formula, symmetry, system, theory, remark, result
ordered Si0.5Ge0.4Sn0.1, #8, "neutral interstitial germanium, 30-atom supercell, elemental reference states", r2SCAN, -, formation energy 4.12 eV
Ta5VFeIr, #25, -, PET-OMat-S (machine-learned potential), -, formation energy -0.24 eV per atom
Cr2Pd2Ag3Au, #69, -, PBEsol+DMFT, -, largest lasting moment of a d shell in the paramagnet 4.524 μB; largest instantaneous moment of a d shell 4.581 μB
AuAg2In, #164, "(11-20) face, slab thickness = 9.1 Å", PET-OMat-S (machine-learned potential), -, surface energy 0.50 J/m²
Si3CGe2, Cm, "neutral Si vacancy (site 2 of 3), 36-atom cell", PBEsol, -, density of states within about 0.4 eV of the Fermi level 0.143 states/eV per atom
FrICl2, #166, -, SG4, -, hole mass (harmonic mean over directions) 1.505 m_e; shear modulus (Hill average) 5.33 GPa; Young's modulus (Hill average) 13.33 GPa; elastic constant C11 16.20 GPa; elastic constant C12 6.09 GPa
ScTiVIr2, I-4m2, -, vdW-DF3-opt2, -, density of states within about 0.4 eV of the Fermi level 0.844 states/eV per atom
SnBiSbTe4, -, "neutral antisite tellurium on the antimony sublattice in a sheet, 28 atoms per supercell", MS1, doubtful, work function 4.68 eV